First-principles data

When a Nb<sub>2</sub>Ta<sub>3</sub>B<sub>6</sub>(101) slab [#65] is calculated with DFT-r2SCAN, the work function Φ is 4.23 eV.